Computed values

Within HSE06 (partly with r²SCAN force constants) + T-matrix and Boltzmann transport, Pt on Ga's site in ZnInGaO4 (space group R3m) (ordered model, neutral, 1 unpaired electron, 1e20 defects/cm³) (remark: the same calculation in r2SCAN missed its lab check; leaves out scattering by the defect's spin or reorientation; the real, disordered material conducts heat much less well) is found to have a mean inverse phonon lifetime at 0.5 THz from the defect mass difference alone of 0.019 ns⁻¹, a mean inverse phonon lifetime at 1 THz from the defect mass difference alone of 0.34 ns⁻¹, a mean inverse phonon lifetime at 1.5 THz from the defect mass difference alone of 2.4 ns⁻¹, a mean inverse phonon lifetime at 2 THz from the defect mass difference alone of 8.5 ns⁻¹, a mean inverse phonon lifetime at 3 THz from the defect mass difference alone of 17 ns⁻¹ and a mean inverse phonon lifetime at 4 THz from the defect mass difference alone of 45 ns⁻¹. A substitutional C impurity at the In site (CIn) in cubic indium phosphide (space group F-43m, cubic) (charge state -1, off-center C, free-carrier scattering neglected, defect concentration 1×10²⁰ cm⁻³) was studied in HSE06 (partly with r²SCAN force constants) + T-matrix and Boltzmann transport (remark: the same calculation in r2SCAN missed its lab check on dopants that give free carriers; rough, as its electronic state depends on the k-points), where its mean inverse phonon lifetime at 0.5 THz from the defect mass difference alone equals 0.035 ns⁻¹, its mean inverse phonon lifetime at 1 THz from the defect mass difference alone equals 0.59 ns⁻¹, its mean inverse phonon lifetime at 1.5 THz from the defect mass difference alone equals 3.5 ns⁻¹, its mean inverse phonon lifetime at 2 THz from the defect mass difference alone equals 14 ns⁻¹ and its mean inverse phonon lifetime at 3 THz from the defect mass difference alone equals 73 ns⁻¹. Within r²SCAN + T-matrix and Boltzmann transport, a substitutional Pd impurity at the Ga site (PdGa) in beta-gallium oxide (space group C2/m, monoclinic) (1×10²⁰ defects per cm³ on octahedral gallium sites, each of charge +1, ignoring scattering by free electrons and holes) (remark: this method missed its lab check on dopants that give free carriers; the longest shear waves are probably too slow) is found to have a mean inverse phonon lifetime at 1 THz from the defect mass difference alone of 0.024 ns⁻¹. Within r²SCAN + T-matrix and Boltzmann transport, a substitutional Ge impurity at the Zn site (GeZn) in zinc-blende ZnTe (neutral charge state, defect density 1×10²⁰ cm⁻³) (remark: this method missed its lab check) is found to have a mean inverse phonon lifetime at 0.5 THz from the defect mass difference alone of 0.00031 ns⁻¹, a mean inverse phonon lifetime at 1 THz from the defect mass difference alone of 0.0092 ns⁻¹, a mean inverse phonon lifetime at 1.5 THz from the defect mass difference alone of 0.16 ns⁻¹ and a mean inverse phonon lifetime at 2 THz from the defect mass difference alone of 0.28 ns⁻¹. Ca on C's site in 4H-SiC (space group P63mc) (4H polytype, hexagonal (h) C site, charge +2, Ca relaxed off the site, no free-carrier scattering, 1e20 defects/cm³) was studied in PBEsol (partly with r²SCAN force constants) + T-matrix and Boltzmann transport (remark: the same calculation in r2SCAN missed its lab check on dopants that give free carriers; rough, as its electronic state depends on the k-points), where its mean inverse phonon lifetime at 2 THz from the defect mass difference alone equals 0.087 ns⁻¹, its mean inverse phonon lifetime at 3 THz from the defect mass difference alone equals 0.49 ns⁻¹, its mean inverse phonon lifetime at 4 THz from the defect mass difference alone equals 1.9 ns⁻¹, its mean inverse phonon lifetime at 6 THz from the defect mass difference alone equals 18 ns⁻¹, its mean inverse phonon lifetime at 8 THz from the defect mass difference alone equals 65 ns⁻¹ and its mean inverse phonon lifetime at 12 THz from the defect mass difference alone equals 28 ns⁻¹. As on Zn's site in zinc-blende ZnSe (space group F-43m) (charge +1, no free-carrier scattering, 1e20 defects/cm³) was studied in HSE06 (partly with r²SCAN force constants) + T-matrix and Boltzmann transport (remark: the same calculation in r2SCAN missed its lab check on dopants that give free carriers; from a small supercell, whose images affect the defect strongly), where its mean inverse phonon lifetime at 0.5 THz from the defect mass difference alone equals 0.00041 ns⁻¹, its mean inverse phonon lifetime at 1 THz from the defect mass difference alone equals 0.0098 ns⁻¹, its mean inverse phonon lifetime at 1.5 THz from the defect mass difference alone equals 0.11 ns⁻¹, its mean inverse phonon lifetime at 2 THz from the defect mass difference alone equals 0.87 ns⁻¹ and its mean inverse phonon lifetime at 3 THz from the defect mass difference alone equals 1.0 ns⁻¹. A substitutional Bi impurity at the Si site (BiSi) in beta-silicon nitride (charge state -1, off-site Bi (interstitial–vacancy-like), free-carrier scattering neglected, defect concentration 1×10²⁰ cm⁻³) was studied in HSE06 (partly with r²SCAN force constants) + T-matrix and Boltzmann transport (remark: the same calculation in r2SCAN missed its lab check on dopants that give free carriers; this method makes the pure crystal's conductivity far too high), where its mean inverse phonon lifetime at 2 THz from the defect mass difference alone equals 9.6 ns⁻¹, its mean inverse phonon lifetime at 3 THz from the defect mass difference alone equals 150 ns⁻¹, its mean inverse phonon lifetime at 4 THz from the defect mass difference alone equals 500 ns⁻¹, its mean inverse phonon lifetime at 6 THz from the defect mass difference alone equals 130 ns⁻¹, its mean inverse phonon lifetime at 8 THz from the defect mass difference alone equals 82 ns⁻¹ and its mean inverse phonon lifetime at 12 THz from the defect mass difference alone equals 72 ns⁻¹. A substitutional Au impurity at the Si site (AuSi) in zinc-blende GeSi (modeled as ordered, q = +1 defects at 1E20/cm³, no phonon scattering by electrons or holes) was studied in PBEsol (partly with r²SCAN force constants) + T-matrix and Boltzmann transport (remark: the same calculation in r2SCAN missed its lab check on dopants that give free carriers; rough, as its electronic state depends on the k-points; the real, disordered material conducts heat much less well; the force constants are rough), where its mean inverse phonon lifetime at 0.5 THz from the defect mass difference alone equals 0.071 ns⁻¹, its mean inverse phonon lifetime at 1 THz from the defect mass difference alone equals 1.7 ns⁻¹, its mean inverse phonon lifetime at 1.5 THz from the defect mass difference alone equals 27 ns⁻¹, its mean inverse phonon lifetime at 2 THz from the defect mass difference alone equals 190 ns⁻¹, its mean inverse phonon lifetime at 3 THz from the defect mass difference alone equals 33 ns⁻¹ and its mean inverse phonon lifetime at 4 THz from the defect mass difference alone equals 35 ns⁻¹.